a single Bi adatom at an A step (with a square microfacet) of Pd(111) was studied in transition-state theory on RPBE with PBEsol's prefactor (remark: the same calculation in r2SCAN+rVV10 missed its lab check on barriers; the slab's magnetism may be an artefact), where its per-path rate constant for hopping along the foot of the step at 25 °C equals 1.1e+06 s⁻¹, its per-path rate constant for hopping along the foot of the step at 100 °C equals 2e+07 s⁻¹, its per-path rate constant for hopping along the foot of the step at 250 °C equals 5.3e+08 s⁻¹ and its per-path rate constant for hopping along the foot of the step at 400 °C equals 3.3e+09 s⁻¹.

a Cr monomer at a close-packed step on Rh(100) was studied in transition-state theory on RPBE with PBEsol's prefactor (remark: the same calculation in r2SCAN+rVV10 missed its lab check on barriers; functionals disagree on its spin), where its per-path rate constant for hopping along the foot of the step at 25 °C equals 13000 s⁻¹, its per-path rate constant for hopping along the foot of the step at 100 °C equals 700000 s⁻¹, its per-path rate constant for hopping along the foot of the step at 250 °C equals 6.7e+07 s⁻¹ and its per-path rate constant for hopping along the foot of the step at 400 °C equals 8.4e+08 s⁻¹.

a single Sb adatom at a close-packed step of Ni(100) was studied in transition-state theory on RPBE (remark: the same calculation in r2SCAN+rVV10 missed its lab check on barriers), where its per-path rate constant for hopping along the foot of the step at 25 °C equals 2e+06 s⁻¹, its per-path rate constant for hopping along the foot of the step at 100 °C equals 3.4e+07 s⁻¹, its per-path rate constant for hopping along the foot of the step at 250 °C equals 8.3e+08 s⁻¹ and its per-path rate constant for hopping along the foot of the step at 400 °C equals 4.9e+09 s⁻¹.

Within transition-state theory on r²SCAN+rVV10, a single Zn adatom at a close-packed step of Ag(100) (remark: this method missed its lab check on barriers) is found to have a per-path rate constant for hopping along the foot of the step at 25 °C of 1e+07 s⁻¹, a per-path rate constant for hopping along the foot of the step at 100 °C of 1.4e+08 s⁻¹, a per-path rate constant for hopping along the foot of the step at 250 °C of 2.5e+09 s⁻¹ and a per-path rate constant for hopping along the foot of the step at 400 °C of 1.3e+10 s⁻¹.

Within transition-state theory on PBEsol, an isolated Pd adatom at the A step of stepped Pt(111) (square microfacet) (remark: the same calculation in r2SCAN+rVV10 missed its lab check on barriers) is found to have a per-path rate constant for hopping along the foot of the step at 25 °C of 8.1 s⁻¹, a per-path rate constant for hopping along the foot of the step at 100 °C of 1900 s⁻¹, a per-path rate constant for hopping along the foot of the step at 250 °C of 920000 s⁻¹ and a per-path rate constant for hopping along the foot of the step at 400 °C of 2.9e+07 s⁻¹.